First-principles data

Q: What does ωB97M-V//ωB97X-D3(BJ) give for the product complex of the gas-phase abstraction TiCpCl3 + GeH3 → TiCpCl2 + GeH3Cl (spin-1/2 state) (remark: not checked against measurements)?
A: The enthalpy at 298 K with respect to the infinitely separated reactants is -122.5 kJ/mol.

Q: What does r2SCAN meta-GGA give for an O atom (bonded to 1 Ga and 2 Zn at 1.81 to 2.00 Å) in amorphous Ga-Zn oxide (Ga:Zn = 1:1) (defect-free, quenched sample 6) (remark: such values missed their lab check; a learned potential made the glass)?
A: The NQCC C_Q for ¹⁷O is -2.62 MHz and the quadrupolar asymmetry is 0.40.

Q: What does r2SCAN+rVV10 give for beryllium-doped Hf$_{0.5}$Zr$_{0.5}$O$_2$ in the polar Pca2_1 phase, Be on 3.12% of cation sites with compensating V_O on 1.56% of O sites (uniform switching through the tetragonal structure, (001) film, ε$_{biax}$ = -2%, one quasirandom Zr$_{16}$Hf$_{15}$BeO$_{63}$ cell)?
A: The mean anion displacement between the two polarization states, relative to the cations is 0.506 Å and the path-averaged effective charge of an anion is -2.07 e.

Q: What does LAK with a full core hole on r2SCAN geometries give for an O atom (of a hydroxyl; neighbours In at 2.25 Å (which has 6 O), In at 2.27 Å (6 O), In at 2.28 Å (6 O); H at 0.983 Å; 0.98 Å from the defect) at interstitial H (charge +1; as a hydroxyl; nearest metals In at 2.8 Å, In at 2.9 Å, In at 2.9 Å, In at 3.0 Å and In at 3.0 Å) in amorphous indium gallium zinc oxide with an atomic ratio of In:Ga:Zn = 10:1:1 (1 eV broadening, energies calibrated against the measured ZnO peak) (remark: not checked against measurements; a learned potential made the glass; includes a lasting rearrangement of the glass)?
A: The absolute height of the 1st of 4 peaks in the oxygen K-edge absorption spectrum is 0.89 Mb, the X-ray absorption cross-section σ at the 2nd of 4 O K-edge peaks is 1.10 Mb, the O K-edge XANES intensity at the top of peak 3 of 4 (as a cross section) is 0.90 Mb and the O K-edge NEXAFS peak height (absolute cross section, 4th of 4 peaks) is 0.52 Mb.

Q: What does RPBE//rev-vdW-DF2 give for the reaction Al(hfac)Cl* → Al(hfac)* + Cl* on Al/Cu-terminated θ-CuAl2(101) (hfac: hexafluoroacetylacetonate) (remark: this method puts whole depositions too far uphill)?
A: The reaction energy with each species adsorbed separately is 0.29 eV.

Q: What does optB88-vdW//rev-vdW-DF2 give for the cleavage of SiH$_3$N(CH$_3$)$_2$* into SiH$_2$N(CH$_3$)$_2$* and H* on the (111) face of Ni/Si-terminated NiSi predosed with 1.9 Me-amd per square nanometre (1.54 nm² cell, Me-amd: N,N'-dimethylacetamidinate) (remark: the same calculation in rev-vdW-DF2 missed its lab check on clean surfaces' barriers; the layer rearranges into a higher form than its reference, and a lower one may exist; the search may have missed a lower arrangement of the layer; it binds differently on the clean surface; the clean surface's cell may differ in width; the clean surface's value is doubtful)?
A: The transition-state energy relative to that on the clean surface, both referenced to the gas phase is 0.56 eV.

Task: estimate the PBEsol on HSE06 geometries result for Mo on In's site next to a vacancy of In in bixbyite In2O3 [Ia-3] (charge +1, spin 1/2, on the In site with 6 O at a mean 2.18 Å and the In site with 6 O at a mean 2.19 Å, about C1 symmetry, nucleus: O with 4 In at 2.16 to 2.22 Å, 2.66 Å from the atom with the most spin) (remark: this charge is never the stable one).
Answer: ¹⁷O A$_{iso}$ -1.91 MHz, uniaxial hyperfine constant b of the oxygen-17 nucleus (A∥ = a + 2b) -14.9 MHz and net unpaired spin inside the atomic Voronoi polyhedron 0.092 electrons

Task: estimate the rev-vdW-DF2 result for adsorbed NH$_2$NH on Mo(321) with preadsorbed NH at 12.6 per nm² (periodic surface cell of 1.11 square nanometres).
Answer: nearest-neighbour N_ads–Mo_surf distance 2.18 Å, d$_{max}$(N-H) within the adsorbate 1.03 Å and intramolecular N–N bond length of the adsorbed species 1.46 Å

Task: estimate the HSE06 hybrid DFT result for the Ge–vacancy complex (Ge$_{\mathrm{Al}}$–V$_{\mathrm{Al}}$) in wurtzite AlN (charge -1, spin 1/2, about Cs symmetry, nucleus: N with 4 Al at 1.88 to 1.93 Å, 2.86 Å from the atom with the most spin, mean of 2 alike).
Answer: ¹⁴N HFC principal value A$_{ii}$ (lowest in magnitude) 2.12 MHz, ¹⁴N A-tensor eigenvalue of intermediate magnitude 2.16 MHz, ¹⁴N hyperfine A-tensor eigenvalue with the largest absolute value 8.55 MHz and core spin-polarisation contribution to the ¹⁴N Fermi contact term -1.94 MHz

Q: What does HSE06 hybrid DFT give for C on Si's site next to N on C's site in 4H-SiC [P63mc] (4H polytype, charge 0, spin 1/2, on the hexagonal site of C and the quasi-cubic site of Si, about Cs symmetry, nucleus: N with 3 Si at 1.77 Å, part of the defect, 2.76 Å from the atom with the most spin)?
A: The spin-up minus spin-down p occupation in the atom's PAW sphere is 0.012 electrons.

Q: What does r2SCAN+rVV10//rev-vdW-DF2 give for Si(CH$_3$)$_2$(OC(CH$_3$)(CHC(CH$_3$)(O))) on Cu(111) (remark: the same calculation in rev-vdW-DF2 missed its lab check)?
A: The E$_{form}$ using CH$_4$, H$_2$O, SiH$_4$ and H$_2$ gases as references is 4.73 eV.

Task: estimate the HSE06//r2SCAN+rVV10 result for Si/MgO(100) (single adatom, bare surface) (remark: the same calculation in r2SCAN+rVV10 missed its lab check on barriers; assumes that the spin changes freely along the path).
Answer: hopping diffusion barrier E$_{hop}$ along the lowest-barrier direction 0.911 eV

Q: What does r2SCAN meta-GGA give for an O atom (bonded to 2 Ga and 2 Zn; 3.25 Å from the defect) at an O vacancy (charge +2; the missing O was bonded to 4 Zn; nearest metals Zn at 2.1 Å, Zn at 2.6 Å, Zn at 2.8 Å, Zn at 2.9 Å and Ga at 3.5 Å) in amorphous In-Ga-Zn oxide (In:Ga:Zn = 1:3:6) (remark: not checked against measurements; a learned potential made the glass; without the cell's charged background, about 0.2 eV higher per unit of positive charge; with the core hole its sign may differ)?
A: The O 1s binding energy shift in the initial-state approximation, relative to the O mean in the pristine film is 0.57 eV and the initial-state contribution to the O 1s binding energy shift, referenced to the same atom with no defect present is 0.21 eV.

Task: estimate the r2SCAN molecular dynamics result for one impact of a neutral 25 eV Ar atom on β-Si3N4(0001) with 6.0 Si-H and 6.0 NH per nm² (incident along the normal, aimed at a point 0.1 Å from the highest Si atom, on a line that passes 0.90 Å from H 1.0 Å above the top and 0.10 Å from Si 0.1 Å below the top, slab at 0 K) (remark: one trajectory, not a mean).
Answer: Ar projectile depth at deepest penetration (from the topmost host atom, positive downward) -0.99 Å, projectile–H distance of closest approach 1.87 Å, projectile–N distance of closest approach 2.07 Å, projectile–Si distance of closest approach 1.54 Å, maximum E$_{recoil}$ over all Si atoms of the slab 7.58 eV and maximum E$_{recoil}$ over all N atoms of the slab 4.28 eV

Task: estimate the rev-vdW-DF2//r2SCAN+rVV10 result for the reaction Zr* + 4 F* + 4 H2(g) → Zr vacancy + ZrH4(g) + 4 HF(g) at a top Zr atom (originally bonded to 6 F) on β-ZrF4(-111) (1.80 nm² cell) (remark: r2SCAN+rVV10 missed its lab check on which materials etch).
Answer: overall ΔE per removed atom 11.58 eV

Q: What does HISS give for Nb on Hf's site next to Si on Hf's site in monoclinic HfO2 [P21/c] (net spin 1 μB at charge -2 and 2 μB at charge -3) (remark: may be a broken-symmetry spin state; the pair isn't bound at some charges; such values missed their lab check)?
A: The Franck–Condon relaxation energy in charge state -2 after a vertical transition from charge state -3 is 1.30 eV, the electron–phonon coupling strength (Huang–Rhys factor) in charge state -2, from the geometry of charge state -3 is 23, the 1D effective phonon energy ħΩ, charge -2, -2/-3 CCD is 52 meV, the Franck–Condon relaxation energy in charge state -3 after a vertical transition from charge state -2 is 1.14 eV, the electron–phonon coupling strength (Huang–Rhys factor) in charge state -3, from the geometry of charge state -2 is 22 and the 1D effective phonon energy ħΩ, charge -3, -2/-3 CCD is 47 meV.

Q: What does r2SCAN meta-GGA give for a Ga atom (bonded to 4 O and 1 H; to 4 O without the defect; 2.11 Å from the defect) at interstitial H (charge -1; as H on metal; nearest metals Ga at 1.6 Å, Ga at 2.1 Å, In at 2.9 Å, Ga at 3.0 Å and Ga at 3.0 Å) in non-crystalline In-Ga oxide of metal composition In:Ga = 1:5 (remark: not checked against measurements; a learned potential made the glass; usually not the lowest form at this charge; without the cell's charged background, about 0.2 eV higher per unit of positive charge; with the core hole its sign may differ)?
A: The Ga 1s binding energy shift in the initial-state approximation, relative to the Ga mean in the pristine film is -0.33 eV and the initial-state contribution to the Ga 1s binding energy shift, referenced to the same atom with no defect present is -0.03 eV.

Task: estimate the r2SCAN meta-GGA result for Cu occupying Al sites at the coincidence-lattice interface of RuAl(110) against Si-terminated SiC(111) of the 3C polytype (solute at its lowest-energy site, one per 1.64 nm², with SiC strained 0.8% and -1.3% to fit a 13:20 surface-cell match at 16.1° rotation) (remark: an idealized interface, with no sites tried inside the SiC; the host has moments that may be an artifact).
Answer: distance between the copper solute and its closest silicon neighbor 2.30 Å, distance between the copper solute and its closest ruthenium neighbor 2.50 Å, distance between the copper solute and its closest aluminum neighbor 2.88 Å, QTAIM charge of the Cu solute -0.22 e, on-site moment of the Cu solute by Hirshfeld population analysis 0.00 μ_B and atomic volume of the Cu solute (Voronoi) 13.5 Å3

Q: What does PBEsol ΔSCF on HSE06 geometries give for an added O atom (bonded to 3 Ga at 1.91 Å; 1.2 Å into the GaN from the interface at the N face (000-1) of GaN) at an N dangling bond (backed by three Ga) with O in place of the N (charge 0; 1.2 Å into the GaN from the interface at the N face (000-1) of GaN) in a stack of (0001) GaN capped with Al$_2$O$_3$ (remark: atoms' shifts narrowly missed their lab check; one small model of the interface; the glass has partly ordered; includes this model's interface dipole)?
A: The O 1s binding energy shift relative to the average inside the defect-free amorphous Al$_2$O$_3$ is -0.29 eV, the O 1s core-level shift in the initial-state approximation, relative to the average for atoms inside the amorphous Al$_2$O$_3$ in the absence of the defect is 0.86 eV and the screening contribution to the O 1s binding-energy shift with respect to the average inside the a-Al$_2$O$_3$ without the defect is -1.15 eV.

Task: estimate the r2SCAN+rVV10//rev-vdW-DF2 result for (CH$_3$)$_3$CNH$_2$(ads) on Ru(0001) at a preadsorbed 1,5-COD coverage of 1.3 nm⁻² (1.59 nm² cell, cod: 1,5-cyclooctadiene) (remark: the same calculation in rev-vdW-DF2 missed its lab check on clean surfaces).
Answer: ΔE$_{ads}$ (negative for stable adsorption) -1.40 eV

Q: What does optB86b-vdW give for a P-stacked bilayer of GaSe-type InS on the sliding path AbbA/BccB → AbbA/CaaC (stacking sequence read from the bottom up, capital letters denote anions) (remark: not checked against measurements; this method probably binds layers somewhat too strongly)?
A: The layer-layer binding energy is 19.10 meV/Å^2, the sliding barrier ΔE is 19.94 meV per unit cell and the area-normalized sliding barrier is 1.539 meV/Å^2.

Task: estimate the RPBE//r2SCAN+rVV10 result for the reaction Sn* + F* + HBr(g) → SnBr* + HF(g) at a top Sn atom (originally bonded to 6 F) on SnF$_4$ (001) (in-plane supercell area: 1.65 nm2) (remark: not checked against measurements).
Answer: reaction energy of ligand uptake -0.37 eV

Task: estimate the r2SCAN ΔSCF on r2SCAN+rVV10 geometries result for an I atom (bonded to Ge of the surface) of reacted SiH2I2 (split into ClH2ISi (with Cl from the slab, with no bond to the surface) and I (on Ge)) on (100)-oriented Si$_{0.5}$Ge$_{0.5}$ in the 2×1 dimer reconstruction with one chemisorbed Cl at every dimer atom (coverage 0.82 × 10¹⁴ cm⁻²) (remark: not checked against measurements; one random arrangement of the alloy; other products may be lower).
Answer: ΔBE(I 3d5/2) vs. I bonded to Si in SiH$_2$I$_2$(g) -1.68 eV, initial-state contribution to the I 3d5/2 core-level shift relative to I bonded to Si in gas-phase SiH$_2$I$_2$ 0.41 eV and electronic relaxation part of the iodine 3d5/2 XPS shift, referenced to I attached to Si in SiH$_2$I$_2$ vapour -2.09 eV

Q: What does DFT (PBEsol) give for C diffusion along the Ir(111)/Al-terminated α-Al$_2$O$_3$(0001) coincidence interface (coincidence-site match of 3:1 surface cells, θ = 30°, Al$_2$O$_3$ strain -1.1%, -1.1%) (remark: the same calculation in r2SCAN missed its lab check; an idealized interface; the cell's two interfaces act on each other across the thin layer)?
A: The energy of substitutional C above the most favourable C configuration there is 0.24 eV and the energy of interstitial C above the most favourable C configuration there is 0.00 eV.

Task: estimate the LAK ΔSCF on r2SCAN geometries result for a Ga atom (neighbours O at 1.84, 1.90, 2.04 and 2.18 Å; H at 1.55 Å; nearest metal Ga at 2.85 Å; 1.55 Å from the defect) at an O vacancy holding one H (charge -1; as H on metal; the missing O was bonded to 3 Ga; nearest metals Ga at 1.7 Å, Ga at 1.8 Å, Ga at 2.2 Å, Zn at 2.9 Å and Ga at 3.1 Å) in non-crystalline Ga-Zn oxide of metal composition Ga:Zn = 2:1 (remark: not checked against measurements; a learned potential made the glass; metals trap two of the electrons; without the cell's charged background, about 0.2 eV higher per unit of positive charge).
Answer: gallium 2p core-level binding energy minus its mean value in the film without defects -0.40 eV

Task: estimate the harmonic transition-state theory on r2SCAN+rVV10//rev-vdW-DF2 result for the surface reaction Ni(CH$_2$CHCH)* ⟶ Ni* + CH$_2$CHCH* over mixed Al–Ni-terminated NiAl (110) bearing 6.4 Al(CH$_3$) per nm² of precoverage (periodic surface cell of 0.94 square nanometres) (remark: the same calculation in rev-vdW-DF2 missed its lab check on clean surfaces' barriers; the layer rearranges into a higher form than its reference, and a lower one may exist; an adsorbed state may be short-lived).
Answer: base-10 logarithm of the forward reaction rate constant in s⁻¹ at 200 °C 7.3, base-10 logarithm of the forward reaction rate constant in s⁻¹ at 300 °C 8.3, base-10 logarithm of the forward reaction rate constant in s⁻¹ at 400 °C 9.1 and log10 of the reverse rate constant in s⁻¹ at 300 °C, per site at unit coverages 6.7

Q: What does r2SCAN+rVV10//rev-vdW-DF2 give for the elementary step AlI$_2$(ads) + CuCl(ads) → AlClI$_2$(ads) + Cu(ads) on η2-CuAl(001) (Al/Cu termination, axes b < c < a) (remark: this method puts whole depositions too far uphill)?
A: The reaction energy with each species adsorbed separately is 0.30 eV.

Task: estimate the r2SCAN meta-GGA result for BeSe [No. 216] (under uniaxial tension along [100], all other stress components relaxed) (remark: this method missed its lab check; in r2SCAN an instability sets in before the peak).
Answer: ideal tensile strength (first maximum of the true stress) 36.7 GPa and ratio of theoretical strength to Young's modulus (σ$_{th}$/E) 0.351

Q: What does B2GP-PLYP-D3(BJ)//ωB97X-D3(BJ) give for the gas-phase dissociative ionization e⁻ + Ti(OMe)3(OSiMe3) → Ti(OMe)3 + OSiMe3⁺ (rearranged) + 2 e⁻ (remark: not checked against measurements)?
A: The thermodynamic threshold energy at 0 K is 10.93 eV.

Q: What does r2SCAN meta-GGA give for an O atom (bonded to 3 Ga; 3.41 Å from the defect) at interstitial H (charge -1; as a hydroxyl; nearest metals Ga at 2.5 Å, Ga at 2.6 Å, Ga at 3.1 Å, Ga at 3.1 Å and Ga at 3.2 Å) in Ga$_2$O$_3$ in the amorphous state (remark: such values missed their lab check; a learned potential made the glass; metals trap two of the electrons; includes a lasting rearrangement of the glass)?
A: The NQCC C_Q for ¹⁷O is 5.04 MHz and the quadrupolar asymmetry is 0.08.

Q: What does RPBE-D3//r2SCAN+rVV10 give for EtOH adsorbed on Ge(100)-(2×1), with one SH and one H on each dimer, and every SH on the same side of the row (not dissociated, surface concentration 0.78E14 cm-2) (remark: not checked against measurements)?
A: The binding energy to the surface (negative if bound) is -0.47 eV.

Task: estimate the DD-PBE0 on HSE06 geometries result for the Au–S complex (Au$_{\mathrm{Si}}$–S$_{\mathrm{Si}}$) in diamond cubic Si [No. 227] (charge +1, spin 1, about C3v symmetry, nucleus: Si with 4 Si at 2.35 to 2.36 Å, 7.7 Å from the atom with the most spin, mean of 6 alike) (remark: the ground state is unsure; the isotropic part lacks core polarization).
Answer: A$_{iso}$(²⁹Si) -3.37 MHz and anisotropic part b of the silicon-29 hyperfine interaction (where A∥ = a + 2b) -1.11 MHz